First-principles data

According to PBEsol+DMFT, the NiCu (10-10) surface [P6₃/mmc] (t_film = 4.3 Å) has a largest local d moment surviving at long times in the paramagnet of 0.504 μ_B, a maximum equal-time d-shell moment of 1.007 μ_B and a mass enhancement factor of 2.657. According to PBEsol+DMFT, the HfNi₂As₂ (11-20) surface [P-3m1] (t_film = 7.9 Å) has a largest local d moment surviving at long times in the paramagnet of 0.123 μ_B, a maximum equal-time d-shell moment of 1.008 μ_B and a mass enhancement factor of 1.302. According to PBEsol+DMFT, Ti3IrCo2 [P4/mmm] has a largest local d moment surviving at long times in the paramagnet of 0.477 μ_B and a maximum equal-time d-shell moment of 1.626 μ_B. At the PBEsol+DMFT level, CoPdP [P4/nmm] shows a largest local d moment surviving at long times in the paramagnet of 0.047 μ_B, a maximum equal-time d-shell moment of 1.353 μ_B and a mass enhancement factor of 1.176. According to PBEsol+DMFT, TiNiO₃ [R3c] (remark: not the ground state) has a largest local d moment surviving at long times in the paramagnet of 1.847 μ_B and a maximum equal-time d-shell moment of 1.892 μ_B. According to PBEsol+DMFT, Sr substituting for Ca in CaNi2P2O8 [R-3] (1 in 4) has a largest local d moment surviving at long times in the paramagnet of 1.875 μ_B and a maximum equal-time d-shell moment of 1.908 μ_B. At the PBEsol+DMFT level, the Sc₅TiIn₆ (001) surface [Immm] (t_film = 13.3 Å) shows a largest local d moment surviving at long times in the paramagnet of 1.248 μ_B and a maximum equal-time d-shell moment of 1.925 μ_B. At the PBEsol+DMFT level, the MgIrCoAl (110) surface [F-43m] (t_film = 8.4 Å) shows a largest local d moment surviving at long times in the paramagnet of 1.077 μ_B, a maximum equal-time d-shell moment of 1.559 μ_B and a mass enhancement factor of 2.905. According to PBEsol+DMFT, a neutral Y vacancy in YCoBN [P4/nmm] (32-atom cell) has a largest local d moment surviving at long times in the paramagnet of 0.227 μ_B and a maximum equal-time d-shell moment of 1.437 μ_B. At the PBEsol+DMFT level, Fe₂Co [I4/mmm] shows a largest local d moment surviving at long times in the paramagnet of 2.138 μ_B and a maximum equal-time d-shell moment of 2.534 μ_B. According to PBEsol+DMFT, the MgSnFeF₆ (100) surface [C2] (t_film = 5.3 Å) has a largest local d moment surviving at long times in the paramagnet of 3.918 μ_B and a maximum equal-time d-shell moment of 3.929 μ_B. At the PBEsol+DMFT level, RhPd3 [I4/mmm] shows a largest local d moment surviving at long times in the paramagnet of 0.480 μ_B and a maximum equal-time d-shell moment of 1.333 μ_B. According to PBEsol+DMFT, Zr₂NiSi₂ [C2/m] has a largest local d moment surviving at long times in the paramagnet of 0.036 μ_B, a maximum equal-time d-shell moment of 0.995 μ_B and a mass enhancement factor of 1.053. According to PBEsol+DMFT, the (001) surface of CoNi4 [I4/m] (5.2 Å film) has a largest local d moment surviving at long times in the paramagnet of 1.792 μ_B and a maximum equal-time d-shell moment of 1.923 μ_B. According to PBEsol+DMFT, W substituting for Ti (site 2 of 2) in Ti3CrN4 [Pmmm] (1 in 12) has a largest local d moment surviving at long times in the paramagnet of 2.446 μ_B and a maximum equal-time d-shell moment of 2.786 μ_B. At the PBEsol+DMFT level, IrNiSn4 [P4/mmm] shows a largest local d moment surviving at long times in the paramagnet of 0.033 μ_B, a maximum equal-time d-shell moment of 0.955 μ_B and a mass enhancement factor of 1.054. According to PBEsol+DMFT, Mn2FeNiGe2 [Amm2] has a largest local d moment surviving at long times in the paramagnet of 2.662 μ_B and a maximum equal-time d-shell moment of 3.038 μ_B. According to PBEsol+DMFT, WMo₂VSe₈ [Pmm2] has a largest local d moment surviving at long times in the paramagnet of 0.444 μ_B and a maximum equal-time d-shell moment of 1.871 μ_B. At the PBEsol+DMFT level, Hf2VZn [P4/mmm] shows a largest local d moment surviving at long times in the paramagnet of 1.280 μ_B, a maximum equal-time d-shell moment of 2.207 μ_B and a mass enhancement factor of 1.973. At the PBEsol+DMFT level, ordered Hf₂.₅Ti₀.₅Si₂ [P4/m] shows a largest local d moment surviving at long times in the paramagnet of 0.338 μ_B, a maximum equal-time d-shell moment of 1.640 μ_B and a mass enhancement factor of 1.095. According to PBEsol+DMFT, a neutral Rh monovacancy in RhCo₂ [Fd-3m] (24 atoms/cell) has a largest local d moment surviving at long times in the paramagnet of 0.961 μ_B and a maximum equal-time d-shell moment of 1.677 μ_B. According to PBEsol+DMFT, an Al atom occupying a Co lattice site in cubic Laves phase TiCo₂ (on 1 of 16 sublattice sites) has a largest local d moment surviving at long times in the paramagnet of 0.262 μ_B and a maximum equal-time d-shell moment of 1.639 μ_B. According to PBEsol+DMFT, an Ag atom occupying a Ru lattice site (site 5 of 5) in Ru₅Co [P-3m1] (x_Ag = 10%) has a largest local d moment surviving at long times in the paramagnet of 0.609 μ_B and a maximum equal-time d-shell moment of 1.614 μ_B. At the PBEsol+DMFT level, Fe₃Co₄ [Fmmm] shows a largest local d moment surviving at long times in the paramagnet of 1.956 μ_B and a maximum equal-time d-shell moment of 2.482 μ_B. According to PBEsol+DMFT, RuIrO₄ [Cmmm] has a largest local d moment surviving at long times in the paramagnet of 0.363 μ_B, a maximum equal-time d-shell moment of 1.508 μ_B and a mass enhancement factor of 1.248. At the PBEsol+DMFT level, CoPd6Sb [P4/mmm] shows a largest local d moment surviving at long times in the paramagnet of 1.915 μ_B and a maximum equal-time d-shell moment of 2.013 μ_B. According to PBEsol+DMFT, a N atom occupying a C lattice site in Mn₂ZrCSi [Cmcm] (on 1 of 6 sublattice sites) has a largest local d moment surviving at long times in the paramagnet of 0.945 μ_B and a maximum equal-time d-shell moment of 2.125 μ_B. At the PBEsol+DMFT level, a Hf atom occupying a Ga lattice site in L21 FeCo₂Ga (x_Hf = 25%) shows a largest local d moment surviving at long times in the paramagnet of 2.624 μ_B and a maximum equal-time d-shell moment of 2.807 μ_B. At the PBEsol+DMFT level, the Co₃Ga₂Al₂ (0001) surface [R-3m] (t_film = 12.8 Å) shows a largest local d moment surviving at long times in the paramagnet of 0.197 μ_B, a maximum equal-time d-shell moment of 1.349 μ_B and a mass enhancement factor of 1.330. At the PBEsol+DMFT level, a slab cut parallel to the (100) plane of MnAl (roughly 8 angstroms thick, using the ordered phase's crystallographic axes, outermost aluminum atoms replaced by tin) shows a largest local d moment surviving at long times in the paramagnet of 2.820 μ_B and a maximum equal-time d-shell moment of 3.144 μ_B. According to PBEsol+DMFT, ZrNi2Si2 [I4/mmm] has a largest local d moment surviving at long times in the paramagnet of 0.060 μ_B and a maximum equal-time d-shell moment of 0.966 μ_B. At the PBEsol+DMFT level, MgTi2FeIr2Ga2 [P-4m2] shows a largest local d moment surviving at long times in the paramagnet of 1.038 μ_B and a maximum equal-time d-shell moment of 1.929 μ_B.